First-principles data

formula & space group & system & functional & remark & result \\
\hline
H elimination from adsorbed SiH$_2$Cl$_2$ to adsorbed SiHCl$_2$ on Si-terminated IrSi(011) (lattice axes b < a < c) carrying 10.2 F/nm² & - & 1.57 nm² of surface per periodic cell & harmonic transition-state theory on RPBE//rev-vdW-DF2 & the layer has a lower arrangement that the search missed; the surface itself rearranges; counts from the reactant's rearranged layer; the search may have missed a lower arrangement of the layer; may include a further rebuilding of the surface & decadic logarithm of the reactive sticking coefficient at 300 °C in the absence of blocking by the layer -18.4 \\
decomposition of Al(C$_2$H$_5$)$_3$* to Al(C$_2$H$_5$)$_2$* + C$_2$H$_5$* on N(CH$_3$)$_2$-covered Al/Sc-terminated Al$_3$Sc(111) at 3.4 N(CH$_3$)$_2$/nm² & - & 1.16 nm² of surface per periodic cell & harmonic transition-state theory on RPBE//rev-vdW-DF2 & the layer rearranges into a higher form than its reference, and a lower one may exist; may be too fast, as any rise to the separated fragments isn't counted; the reactant is unbound in this method, so this means little & log₁₀ of the forward rate constant k$_f$ (s⁻¹) at 200 °C -16.0; log₁₀ of the forward rate constant k$_f$ (s⁻¹) at 300 °C -11.6; log₁₀ of the forward rate constant k$_f$ (s⁻¹) at 400 °C -8.4 \\
H$_2$O adsorbed on (321)-oriented Mo precovered with ethylbenzene at 1.2 × 10¹⁴ molecules/cm² & - & 1.67 nm² cell, PhEt: ethylbenzene & optB88-vdW//rev-vdW-DF2 & the same calculation in rev-vdW-DF2 missed its lab check on clean surfaces & adsorption energy ΔE$_{ads}$ (exothermic negative) -0.85 eV \\
SiO$_2$/Si(111) (model 2) & - & O atom (bonded to 2 Si at 1.60 to 1.62 Å with an angle of 161°; 4.1 Å from the defect's centre; 1.9 Å into the amorphous SiO2 from the interface) at a Si dangling bond (backed by three Si, a centre of the Pb family) (charge 0; spin moment 1 μB; 1.1 Å into the Si from the interface) in a stack & PBEsol ΔSCF on HSE06 geometries & atoms' shifts narrowly missed their lab check; one small model of the interface & O 1s initial-state shift referenced to the same atom without the defect 0.00 eV; final-state relaxation contribution to the O 1s BE shift vs. the same atom with no defect -0.02 eV \\
initially bare NbN(100), after replacing 2.6 N per nm² by O & - & removal of one surface atom as NO(g), 0.78 nm² cell & RPBE//r2SCAN+rVV10 & not checked against measurements; a rebuilt layer, which a real surface needn't reach; an upper bound & E$_{removal}$ (easiest site found, any ligands from the surface) 6.33 eV \\
GaN(0001) (0.75 ML OH + 0.25 ML H$_2$O, occupying all Ga top sites) & - & etch step *Ga + *OH + HF(g) + H2O(g) → *Ga-F + H2O(g) + H2O(g) (HF turning OH into H2O, with H2O as the proton's relay), simulation cell with a 1.05 nm² cross-section parallel to the surface & RPBE//r2SCAN+rVV10 & not checked against measurements; a barrierless path may exist; a lower path may exist; other bonds change too; the polar slab has an unscreened field; the surface is metastable, as it has a lower form & forward activation barrier starting from the adsorbed reactant 0.82 eV \\
BP & F-43m & in shear on (111) along [-1-12], other stresses relaxed & GGA-PBEsol & - & shear component of the Cauchy stress at an imposed shear strain of 1.4% 2.10 GPa; shear component of the Cauchy stress at an imposed shear strain of 3.5% 5.34 GPa; shear component of the Cauchy stress at an imposed shear strain of 7% 11.0 GPa; shear component of the Cauchy stress at an imposed shear strain of 10.5% 16.8 GPa; shear component of the Cauchy stress at an imposed shear strain of 14% 22.7 GPa; shear component of the Cauchy stress at an imposed shear strain of 17.5% 27.9 GPa \\
perovskite BaZrO3 with 1 La for Ba and 1 Na for Ba in 8 formula units & - & lowest arrangement found, stress-free, space group P-4m2, pseudocubic axes a ≤ b ≤ c & PBEsol on r2SCAN+rVV10 geometries & not checked against measurements & a-axis Born effective charge averaged over the La atoms 4.25 e; mean lanthanum dynamical effective charge along the b axis 4.25 e; mean Z*$_{cc}$(La) 4.00 e; a-axis Born effective charge averaged over the Zr atoms 6.10 e; mean zirconium dynamical effective charge along the b axis 6.10 e; mean Z*$_{cc}$(Zr) 5.87 e \\
Al on the Hf sublattice at the 180° domain boundary on (010) in polar orthorhombic HfO$_2$ (Pca2_1, No. 29) & - & tetragonal pattern maintained, polar layers aligned, -1% biaxial strain orthogonal to the polar axis, defect charge q = -1, located at (0, 0, 0) of the non-polar parent cell, one defect per 53 Å² of wall, oxygen staying within its cation tetrahedron as the wall moves & r2SCAN on r2SCAN+rVV10 geometries & not checked against measurements & DW migration barrier, defect-free, same wall area 0.235 eV \\
RuSi & Pm-3m & in shear on (112) along [-1-11], other stresses relaxed & RPBE & past the first instability in r2SCAN & shear component of the Cauchy stress at an imposed shear strain of 17.5% 16.5 GPa; shear component of the Cauchy stress at an imposed shear strain of 21% 16.6 GPa; shear component of the Cauchy stress at an imposed shear strain of 24.5% 16.2 GPa \\
reaction Hf(CH3O)(MeCp)(CH3)* → Hf(MeCp)(CH3)* + CH3O* on Si-terminated HfSi(210) (axes b < c < a) & - & - & r2SCAN+rVV10//rev-vdW-DF2 & the same calculation in rev-vdW-DF2 missed its lab check & transition-state energy relative to the adsorbed reactant 1.42 eV \\
the aqueous oxidation of the Si-Ge bond of SiH2(OH)-GeH3 (a cluster model of SiGe) by H2O2 with HCl & - & 3 further explicit waters, etchant at 1 mol/L, its parts already together, multistep oxidation & PBE0-D3(BJ)/SMD//B3LYP-D4 & this method missed its lab check; the change with temperature is unreliable; ωB97M-V's barriers for Ge and SiGe are far above those from measured etch rates & per-bond log10 TST rate (rate in s⁻¹) for 1 M preassociated etchant at T = 80 °C 1.0 \\
cubic AlP (aluminum phosphide) & F-43m, #216 & substitutional Mg on the Al site at the P-core 30° Shockley partial, Burgers vector 1/6⟨112⟩, line along ⟨110⟩, glide plane (111), core structure: glide set, with its core atoms paired along the line, one defect per 15.5 Å of line & r²SCAN & - & nearest-neighbor distance of Mg at the dislocation core, charge state -1 2.49 Å; Löwdin charge on Mg at the dislocation core in charge state -1 1.45 e; core-centre distance of the minimum-energy site, charge -1 1.8 Å; excess Voronoi volume of its most stable site in the clean dislocation core, for charge state -1 8.7 % \\
amorphous Ti$_{30}$Si$_{45}$N$_{25}$ (a-Ti$_{30}$Si$_{45}$N$_{25}$) & - & quenched from the melt & GGA-PBEsol & a learned potential made the glass & dens. 3.75 g cm⁻³ \\
RuO2 & P42/mnm & S trapped at a vacancy of Ru, S next to 3 O & RPBE on rescaled r2SCAN geometries & not checked against measurements; run without spin, though r2SCAN would give the crystal moments & interstitial S–vacancy binding energy without zero-point correction (positive = attractive) 3.66 eV; energy released when the vacancy captures an interstitial S atom (positive if exothermic, with r²SCAN zero-point correction) 3.69 eV \\
aqueous cleavage of the Ge-Ge bond of GeH(OH)$_2$-GeH$_3$ (a cluster model of germanium) by F⁻ with NH$_4$⁺ & - & 1 M pre-complexed etchant, +3 explicit H2O, direct reaction, no adduct formed & ωB97M-V/SMD//B3LYP-D4 & this method missed its lab check; ωB97M-V's barriers for Ge and SiGe are far above those from measured etch rates & gas-phase electronic component of the free-energy barrier at 25 °C 21.3 kJ/mol; continuum solvation contribution to ΔG‡ at 25 °C 51.5 kJ/mol; ZPE correction to the activation free energy at 25 °C -5.1 kJ/mol; thermal enthalpy contribution to the Gibbs free energy of activation at 25 °C -2.6 kJ/mol; activation entropy term −TΔS‡ at 25 °C 59.9 kJ/mol \\
LaAlO$_3$ (amorphous) & - & reaction Al-O + H2 → Al-H + H-O of one molecule with one Al-O bond, at a representative 1.76 Å Al–O bond, with the attacked Al coordinated by 4 O, and the leaving O by 2 Al and 1 La at 113° and 125° to that bond & rev-vdW-DF2 on r2SCAN+rVV10 geometries & barely checked against measurements; a learned potential made the glass; other bonds change too; probably about 0.2 eV too low, to judge by coupled cluster on molecules; the search is unsure in glasses with a metal; the attacked bond doesn't fully break & transition-state energy relative to the gas-phase molecule and pristine glass 2.25 eV \\
amorphous In-Ga-Zn oxide (In:Ga:Zn = 3:1:2) & - & In atom (bonded to 6 O; 2.68 Å from the defect) at interstitial H (charge +1; as a hydroxyl; nearest metals Ga at 2.3 Å, In at 2.7 Å, In at 2.7 Å, In at 2.9 Å and In at 2.9 Å) & r²SCAN & such values missed their lab check, which had only other elements; a learned potential made the glass; includes a lasting rearrangement of the glass & ¹¹⁵In quadrupolar coupling constant C_Q 203 MHz; EFG asymmetry parameter η 0.47 \\
isolated GaN(0001) slab of 7 cation planes built from the P6_3mc wurtzite phase & - & 2×2 cell, 3 OH⁻ on the positive face and 3 H⁺ on the negative face, 1 In substituting Ga per 35 Å² cell, dopants in the outermost cation layer of the positive face & LDA on r2SCAN+rVV10 geometries & the same calculation in r2SCAN+rVV10 missed its lab check & In segregation energy relative to the film center, negative when favorable -1.250 eV per In \\
cubic yttrium oxide & - & N$_{O}$–Ca$_{Y}$ complex, charge -1, spin 1/2, on the Y site with 6 O at a mean 2.28 Å, about C1 symmetry, nucleus: O with 4 Y at 2.26 to 2.31 Å, 3.0 Å from the atom with the most spin & DD-PBE0 on HSE06 geometries & - & ¹⁷O hyperfine coupling (A$_{xx}$ + A$_{yy}$ + A$_{zz}$)/3 -10.3 MHz; ¹⁷O anisotropic HFCC A$_{aniso}$ (A∥ = A$_{iso}$ + 2A_aniso) -4.71 MHz; Voronoi spin population of the atom 0.028 electrons \\
amorphous Al$_2$O$_3$ with 7.2 OH groups per square nanometer & - & reaction O-H* + WF6 → O-WF5* + HF (first ligand exchange), cell cross-section 1.11 nm² parallel to the surface & transition-state theory on HSE06-D3(BJ)//r2SCAN+rVV10 & r2SCAN+rVV10 missed its lab check on barriers; one patch of a glass that a learned potential made; other bonds change too; the products lie above the transition state & log₁₀ of the first-order rate constant for reaction from the adsorbed state, in s⁻¹, at 100 °C 10.5; log₁₀ of the first-order rate constant for reaction from the adsorbed state, in s⁻¹, at 200 °C 10.9; log₁₀ of the first-order rate constant for reaction from the adsorbed state, in s⁻¹, at 300 °C 11.1; log₁₀ of the first-order rate constant for reaction from the adsorbed state, in s⁻¹, at 400 °C 11.2 \\
4H-silicon carbide & P6$_3$mc, #186 & F$_{C}$–C$_{Si}$ complex, 4H polytype, charge +2, spin 1/2, on the hexagonal site of Si and the quasi-cubic site of C, about Cs symmetry, nucleus: C with 4 Si at 1.88 to 1.89 Å, 4.42 Å from the atom with the most spin, mean of 2 alike & PBEsol on HSE06 geometries & - & isotropic ¹³C hyperfine coupling constant 25.1 MHz; ¹³C anisotropic hyperfine parameter b (A∥ = a + 2b) 1.35 MHz; Voronoi spin population of the atom 0.017 electrons \\
single V adatom on 1L-MoSe$_2$ & - & - & r2SCAN+rVV10 & - & minimum adatom–Se distance in the ground-state adsorption geometry 2.41 Å; adsorption height at the most stable site, measured from the clean surface's topmost atom 1.38 Å; Bader charge at the lowest-energy site 0.92 e; abs(μ$_{spin}$) on the adatom (Hirshfeld, lowest site) 3.25 Bohr magnetons \\
diamond-cubic Ge & Fd-3m & Cd on Ge's site, at the measured lattice, charge -1, spin 1/2, about Cs symmetry, nucleus: Ge with 3 Ge at 2.41 to 2.45 Å and 1 Cd at 2.52 Å, 4.12 Å from the atom with the most spin, mean of 2 alike & r2SCAN on HSE06 geometries & probably depends on the cell's size; sensitive to the k-mesh; the isotropic part lacks core polarization & isotropic component of the germanium-73 hyperfine tensor -5.90 MHz; ⁷³Ge axial hyperfine parameter b (defined by A∥ = a + 2b) -2.22 MHz \\
otherwise H-saturated Ge(001)(2×1) & - & reaction Br* + H* → HBr(g) (recombinative desorption) at neighbouring atoms of two dimers in one row (Ge-Br and Sn-H), cell cross-section 2.56 nm² parallel to the surface & transition-state theory on rev-vdW-DF2//r2SCAN+rVV10 & r2SCAN+rVV10 missed its lab check on barriers; the products lie above the transition state; the saddle may be that of another motion & lg(k/s⁻¹) at 300 °C 1.9; lg(k/s⁻¹) at 400 °C 3.8; lg(k/s⁻¹) at 500 °C 5.1 \\
amorphous ternary oxide containing indium and gallium in a mole ratio of 1 to 5 & - & Ga atom (bonded to 5 O; 2.54 Å from the defect) at interstitial H (charge +1; as a hydroxyl; nearest metals Ga at 2.4 Å, Ga at 2.5 Å, Ga at 2.6 Å, Ga at 2.8 Å and Ga at 3.1 Å) & LAK on r2SCAN geometries & such values missed their lab check; a learned potential made the glass; includes a lasting rearrangement of the glass & gallium-71 quadrupolar coupling C_Q -14.1 MHz \\
α-cristobalite SiO2(101) with 4.9 Si-CH3 per nm² & - & F atom (bonded to Si of the surface) of reacted ClF3 (split into ClF (with no bond to the surface), CH3F (with CH3 from the slab, with no bond to the surface) and F (on Si)), coverage 0.61 per nm² & r2SCAN ΔSCF on r2SCAN+rVV10 geometries & not checked against measurements; other products may be lower & F 1s BE shift from the 3-atom average of F bonded to Cl in gas-phase ClF$_3$ -1.33 eV; initial-state term of the F 1s core-level binding-energy shift relative to F with an Cl neighbour in gaseous ClF$_3$, averaged over 3 such atoms -1.16 eV; screening contribution to the F 1s CLS with respect to F bonded to Cl in ClF$_3$(g), averaged over 3 such reference atoms -0.17 eV \\
the reaction CoCp(CO)2* + O* → Co(cyclo[CCHCHCHCH])(CO)2* + OH* on Co(0001) & - & - & harmonic transition-state theory on r2SCAN+rVV10//rev-vdW-DF2 & the same calculation in rev-vdW-DF2 missed its lab check on barriers; a ligand is bound by another atom than usual; its magnetic state may differ from rev-vdW-DF2's; an adsorbate's ring lies on the surface, and has nearly left its metal & lg(k$_{rev}$/s⁻¹) at 300 °C, site-normalised, unit coverages 4.9 \\
amorphous ternary oxide containing gallium and zinc in a mole ratio of 1 to 5 & - & O atom (neighbours Ga at 1.88 Å (which has 4 O), Ga at 1.93 Å (3 O), Zn at 2.07 Å (4 O), Zn at 2.09 Å (4 O); 3.27 Å from the defect) at an O vacancy holding one H (charge 0; as H on metal; the missing O was bonded to 1 Ga and 2 Zn; nearest metals Ga at 1.8 Å, Zn at 1.9 Å, Zn at 1.9 Å, Zn at 3.2 Å and Zn at 3.3 Å) & HSE06 on r2SCAN geometries & a learned potential made the glass; it may ionize in a larger cell; this form is never the stable one in HSE06 & s-orbital spin population in the atom's PAW sphere 0.011 electrons; p contribution to the atom's net spin in its projector augmented-wave (PAW) sphere 0.047 electrons \\
perovskite BaZrO$_3$:Sc,Ta (1 Sc_Zr + 1 Ta_Zr per 8 f.u.) & - & lowest-energy configuration found, zero stress, space group P4/mmm, pseudocubic axes with a ≤ b ≤ c & r2SCAN+rVV10 & not checked against measurements; its symmetry isn't settled & unit cell parameter a 4.172 Å; b 4.172 Å; lattice parameter c 4.180 Å; unit-cell volume per formula unit (V/Z) 72.75 Å³; mean metal–anion–metal bridging angle between octahedra 180.0 degrees \\
orthorhombic MoN (molybdenum mononitride) & Pnma, #62 & rhenium diffusing by the vacancy mechanism, substituting for Mo, with an Mo vacancy partner, cell setting b < c < a, rich conditions bounded by the elemental phases or by spontaneous vacancy formation, other compounds neglected & r²SCAN & this method missed its lab check; the perfect host can distort, which makes this less sure; diffusion in real samples may be far faster & diffusion activation energy at the equilibrium vacancy concentration under Mo-rich conditions 3.54 eV; diffusion activation energy at the equilibrium vacancy concentration under N-rich conditions 2.51 eV \\
amorphous In-Zn oxide (In:Zn = 2:1) & - & O atom (bonded to 3 In at 2.08 to 2.14 Å), defect-free, quenched sample 7 & r²SCAN & such values missed their lab check; a learned potential made the glass & ¹⁷O C_Q 4.83 MHz; EFG asymmetry parameter η 0.58 \\